Calculated properties

PBEsol run on Sr4SnTe5 in No. 139, uniaxially strained by +1.5% along [001], zero transverse strain finished: elastic strain energy = 2.106 meV atom⁻¹, σ_uniaxial (tensile > 0) = 1.238 GPa
rVV10 run on Bi2S2Se in No. 166, uniaxial strain ∥ [1-100]: +0.8% finished: elastic strain energy = 0.336 meV atom⁻¹, σ_uniaxial (tensile > 0) = 0.489 GPa
MACE-MPA-0 (machine-learned potential) run on Ta4W in No. 166, uniaxial strain ∥ [11-20]: -4.5% finished: elastic strain energy = 18.66 meV atom⁻¹, σ_uniaxial (tensile > 0) = -7.598 GPa
GFN1-xTB (tight binding) run on Co3Si in No. 194, uniaxial strain ∥ [0001]: -1.2% finished: elastic strain energy = 1.213 meV atom⁻¹, σ_uniaxial (tensile > 0) = -3.795 GPa
r2SCAN run on GaAl2N3 in P3m1, -3% uniaxial strain along [0001], other dimensions held finished: elastic strain energy = 14.42 meV atom⁻¹, σ_uniaxial (tensile > 0) = -14.22 GPa
PBEsol run on Zn2SnGeN4 in No. 82, uniaxial strain ∥ [001]: -0.5% finished: elastic strain energy = 0.122 meV atom⁻¹, σ_uniaxial (tensile > 0) = -0.631 GPa
PET-OMAD-S (machine-learned potential) run on SrCuSeF in No. 129, uniaxial strain ∥ [110]: +1% finished: elastic strain energy = 0.332 meV atom⁻¹, σ_uniaxial (tensile > 0) = 0.612 GPa
PBEsol run on Na4ZnAs2 in No. 166, biaxial ε∥ = -2.4%, (0001) plane finished: elastic strain energy = 5.356 meV atom⁻¹, mean in-plane stress (negative in compression) = -1.411 GPa
PET-OMAD-S (machine-learned potential) run on ScZrW4 in F-43m, -2.25% biaxial strain in the (111) plane finished: elastic strain energy = 19.33 meV atom⁻¹, mean in-plane stress (negative in compression) = -7.893 GPa
PET-MAD-S 1.6+D3(BJ) (machine-learned potential) run on SrIn2O4 in No. 62, biaxial ε∥ = -1%, (010) plane finished: elastic strain energy = 2.198 meV atom⁻¹, mean in-plane stress (negative in compression) = -2.694 GPa
HSE06 run on WMnFeAl in F-43m, +1% biaxial strain in the (001) plane finished: elastic strain energy = 4.233 meV atom⁻¹, mean in-plane stress (negative in compression) = 5.508 GPa
LDA run on Si2SnGe in Cc, +1% uniaxial strain along [001] finished: elastic strain energy = 0.932 meV atom⁻¹, σ_uniaxial (tensile > 0) = 1.300 GPa
PBEsol run on zinc-blende GaN in No. 216, uniaxial strain ∥ [111]: -1.5% finished: elastic strain energy = 3.160 meV atom⁻¹, σ_uniaxial (tensile > 0) = -5.418 GPa
PET-OMat-S (machine-learned potential) run on Ta2CrFe in No. 225, biaxial ε∥ = +1%, (001) plane finished: elastic strain energy = 3.801 meV atom⁻¹, mean in-plane stress (negative in compression) = 4.146 GPa
rev-vdW-DF2 run on GeS2 in I-42d, -1.2% biaxial strain in the (110) plane (remark: doubtful: it relaxed to a cell whose proportions differ from the given one's by over 8%) finished: elastic strain energy = 1.166 meV atom⁻¹, mean in-plane stress (negative in compression) = -0.671 GPa
MEAM (force field) run on Pt3Al in Pm-3m, +1.6% biaxial strain in the (110) plane, other dimensions held finished: elastic strain energy = 13.25 meV atom⁻¹, mean in-plane stress (negative in compression) = 8.728 GPa
PBEsol run on K2LiScI2Br4 in I4/m, +1.5% biaxial strain in the (110) plane finished: elastic strain energy = 1.445 meV atom⁻¹, mean in-plane stress (negative in compression) = 0.483 GPa
r²SCAN+D3(BJ) run on AlBP2 in No. 115, uniaxially strained by -1.5% along [110], zero transverse strain finished: elastic strain energy = 2.141 meV atom⁻¹, σ_uniaxial (tensile > 0) = -2.828 GPa
PBEsol run on SrBiAsO6 in No. 149, biaxial ε∥ = -2.4%, (0001) plane finished: elastic strain energy = 14.24 meV atom⁻¹, mean in-plane stress (negative in compression) = -6.816 GPa
HISS run on D022 VAl3, biaxial ε∥ = -0.5%, (110) plane finished: elastic strain energy = 0.812 meV atom⁻¹, mean in-plane stress (negative in compression) = -1.849 GPa
r2SCAN run on CdZn3Se3Te in No. 156, uniaxially strained by +1.5% along [11-20], zero transverse strain finished: elastic strain energy = 1.479 meV atom⁻¹, σ_uniaxial (tensile > 0) = 1.218 GPa
r2SCAN run on RbScTe2 in No. 194, biaxial ε∥ = +0.8%, (0001) plane finished: elastic strain energy = 0.892 meV atom⁻¹, mean in-plane stress (negative in compression) = 0.514 GPa
LDA run on wurtzite CdSe in P63mc, +0.75% uniaxial strain along [11-20] finished: elastic strain energy = 0.217 meV atom⁻¹, σ_uniaxial (tensile > 0) = 0.337 GPa
LDA run on alpha-SnSe, uniaxial strain ∥ [100]: -0.8% finished: elastic strain energy = 0.308 meV atom⁻¹, σ_uniaxial (tensile > 0) = -0.506 GPa